Simulation summary

tetragonal Ga7AlCd6Pt2Sr4 in I-42m | r2SCAN+SOC | density of states within about 0.4 eV of the Fermi energy: 0.424 states/eV per atom
monoclinic MoWS3Te in Cm | r2SCAN+D3(BJ) | average layer-to-layer distance: 6.522 angstrom
trigonal GaInSTe in P-3m1, 2D form, 1-layer-thick film | OFR2 (remark: doubtful) | valence band maximum below the vacuum level: 5.0 eV
tetragonal Mg4RbCs3P4 in I4mm | TPSS | calculated energy gap: 1.7 eV
cubic GaCuPdIr(110) slab in F-43m, 10.6-Å-thick slab | optB88-vdW (remark: doubtful: it includes the strain energy of another functional's geometry) | surface energy per unit area: 1.7 J m⁻²
monoclinic Al2GaIn2As5 in C2 | GGA-PBEsol | cell volume per atom: 25 Å³ per atom
rhombohedral SnZn3CdO6 in R3m | ωB97X | calculated largest gap near EF: 5.957 eV | calculated ε(lowest unoccupied) − ε(highest occupied): 5.957 eV
tetragonal MnCo2CSn in P4/mmm, point defect Pd_Co, 1 out of 12 | HSE12 | density of states within about 0.4 eV of the Fermi energy: 0.244 states/eV per atom | degree of spin polarisation around EF: 10.87 % | net spin magnetisation per cell: 33.1 μB | max. atomic spin moment ms: 3.161 μB
triclinic Pb2Mg2Se3Te in P1, neutral point defect V_Mg (next to 5 Se and 1 Te), simulation box of 32 atoms | BEEF-vdW | calculated largest gap near EF: 1.228 eV | calculated ε(lowest unoccupied) − ε(highest occupied): 0.000 eV
InGaSb2 in Pmn21, (100) surface, 11.1 Å film | r²SCAN | mean nearest-neighbor separation: 2.694 angstrom | extent of the slab's atomic coordinates along the surface normal: 9.729 angstrom | closest atom–atom distance: 2.627 angstrom
hexagonal VRbBr3 in P6_3/mmc | r²SCAN | net magnetic moment μ: 0.6 Bohr magnetons per atom
La2Rh2Pd4B in P4/mmm, neutral Rh vacancy, 36-atom cell | r²SCAN | density of states within about 0.4 eV of the Fermi energy: 0.181 states/eV per atom
rhombohedral Cu3Ir2(10-11) slab in R-3m, 4.6-Å-thick slab | GGA-PBEsol | work function φ: 5.1 eV
trigonal In2PSb in P3m1, neutral point defect Sb_i, simulation box of 36 atoms | HSE | calculated ε(lowest unoccupied) − ε(highest occupied): 0.000 eV
Zr6C2N in P-31m | r²SCAN | c-axis length: 5.382 angstrom
tetragonal MoEuO4 in I4_1/a | PET-OMat-S (machine-learned potential) | cell volume per atom: 14 Å³ per atom
hexagonal BaTiO3 in P63/mmc, As substituting for O (site 1 of 2), 1 in 18 | r²SCAN (remark: doubtful: the moment doesn't fit the electron count, so bands are partly filled on this k-mesh) | net spin magnetisation per cell: 0.760 μB | max. atomic spin moment ms: 0.363 μB
cubic GaPdBa in P2_13 | vdW-DF3-opt2 | calculated energy gap: 0.0 eV
tetragonal ZnPd6Si in I4/mmm | r²SCAN | unit-cell parameter a: 4.069 angstrom | c-axis length: 13.77 angstrom | ρ_calc: 10.67 g cm⁻³ | mean nearest-neighbor separation: 2.597 angstrom | closest atom–atom distance: 2.530 angstrom
monoclinic CoIr2(100) slab in C2/m, 18.6-Å-thick slab | MACE-MPA-0 (machine-learned potential) | surface energy per unit area: 2.9 J m⁻²
cubic Al3MnBa in Pm-3m, point defect La_Ba, 1 out of 8 | mBEEF (remark: doubtful: it includes the strain energy of another functional's geometry) | energy of substitution: -0.9 eV
orthorhombic Co10V3Ta3 in Imm2 | GGA-PBEsol | density of states within about 0.4 eV of the Fermi energy: 1.092 states/eV per atom | max. Γ phonon freq. (computed cell): 295.3 cm-1 | alloy formation enthalpy from the Cmmm parent compounds V3Co5 and Ta3Co5: -6.256 meV per atom
cubic WV6Ge in Pm-3 | AM05 | density of states within about 0.4 eV of the Fermi energy: 0.953 states/eV per atom
monoclinic AlAg2Te3(010) slab in Cc, 19.9-Å-thick slab | HSE | density of states within about 0.2 eV of the Fermi energy: 0.514 states/eV per atom
ZrNb2N in P4/nmm | MS0 | calculated energy gap: 0.0 eV
tetragonal Ga2TiHf2 in P4/mbm, point defect Li_Ga, 1 out of 12 | SevenNet-l3i5 (machine-learned potential) | energy of substitution: 2.1 eV
orthorhombic In6NPSb4 in Pmm2, neutral point defect V_In (next to 2 N), simulation box of 24 atoms | GGA-PBEsol | density of states within about 0.4 eV of the Fermi energy: 0.312 states/eV per atom
monoclinic ZrAg2Rb2Se2Te2 in C2, neutral point defect Se_Ag (site 2 of 2), 36-atom host supercell, chemical potentials taken from the elemental phases | r²SCAN | energy of formation: 1.4 eV
rhombohedral Zn2Cd2KAs3 in R-3m, point defect Se_As (4-fold site), 1 out of 12 | MS-B86bl (remark: doubtful: it includes the strain energy of another functional's geometry) | energy of substitution: -0.2 eV
orthorhombic Pd6Sc3LuY2 in Immm | GGA-PBEsol | bulk modulus K: 112 GPa
hexagonal AlAgO2 in P6_3/mmc, point defect Ru_Ag, 1 out of 8 | LDA (remark: doubtful: the moment doesn't fit the electron count, so bands are partly filled on this k-mesh) | net spin magnetisation per cell: 2.783 μB | max. atomic spin moment ms: 1.559 μB
trigonal Ni2Co3Fe(11-20) slab in P3m1, 7.4-Å-thick slab | HSE | work function φ: 4.2 eV